DFT results

Q: What does PBE give for a (010)-oriented surface of MgZnO2 (magnesium zinc oxide) in Cm (8.3 Å thick film)?
A: The ionization energy is 5.7 eV.